Computed values

SnSb2Te4(0001)/SrTiO3(110) interface
functional: r²SCAN+rVV10
work per unit area to separate the interface into two free surfaces: 0.329 J/m^2
shortest interfacial contact distance: 3.19 Å
interface dipole Δ: -0.0732 eV

Al2O3–TiSi interface
functional: DFT (r2SCAN)
remark: a learned potential made the glass; this method failed a lab check: effective work function on HfO₂
gate electrode EWF: 3.85 eV

YSe(100)/Y2SiO5(10-1) interface
functional: r²SCAN+rVV10
shortest interfacial contact distance: 2.21 Å
interface dipole Δ: -0.272 eV

monoclinic RbSO2F (#11)
functional: r²SCAN+rVV10
magnetic moment per atom: 0.0 Bohr magnetons per atom

MgBr2 on PtS2
functional: r²SCAN+rVV10
binding energy per unit area: 11.1 meV Å⁻²
interface spacing: 3.50 Å
interface dipole Δ: -0.105 eV

Ni3P(110)/Ge2Sb2Te5(0001) interface
functional: r²SCAN+rVV10
remark: this method failed a lab check: work of separation
work per unit area to separate the interface into two free surfaces: 0.952 J/m^2

YB12(100)/YScO3(100) interface
functional: r²SCAN+rVV10
shortest interfacial contact distance: 1.42 Å
interface dipole Δ: 2.04 eV

orthorhombic Nb7B6C3 (#65)
functional: DFT (r2SCAN)
bulk modulus K: 296 GPa

cubic SrZrO3(110)/Cu2O(110) interface
functional: r²SCAN+rVV10
shortest interfacial contact distance: 1.79 Å

Pnma Sb2Se3(100) on P-4m2 InGaAs2(100) [zincblende (110)]
functional: r²SCAN+rVV10
work per unit area to separate the interface into two free surfaces: 0.351 J/m^2
shortest interfacial contact distance: 2.82 Å
interface dipole Δ: -0.419 eV

cubic PbTiO3(100)/Cu2ZnSnS4(100) interface
functional: r²SCAN+rVV10 with HSE06 band edges
valence band step from Cu2ZnSnS4 to PbTiO3: -0.286 eV
conduction band step from Cu2ZnSnS4 to PbTiO3: 1.09 eV

YH2(110)/ZnGa2Se4(100) interface
functional: r²SCAN+rVV10
remark: this method failed a lab check: work of separation
work per unit area to separate the interface into two free surfaces: 1.11 J/m^2

CaCu6Ge2 (P4/mmm)
functional: DFT (r2SCAN)
calculated density: 7.10 g/cm³
energy relative to competing phases: 48 meV atom⁻¹
cohesive energy per atom: 3.87 eV atom⁻¹
electronic DOS g(EF): 0.28 per eV per atom

Er(0001)/SrS(100) interface
functional: r²SCAN+rVV10
shortest interfacial contact distance: 2.75 Å
interface dipole Δ: 1.37 eV

monolayer HgI2 stacked on monolayer Cu2WS4
functional: r²SCAN+rVV10 with HSE06 band edges
conduction band step from Cu2WS4 to HgI2: -0.0395 eV

I-42m Cu2CdSiTe4(110) on F-43m BAs(110)
functional: r²SCAN+rVV10
work per unit area to separate the interface into two free surfaces: 0.763 J/m^2
shortest interfacial contact distance: 2.13 Å
interface dipole Δ: -0.0883 eV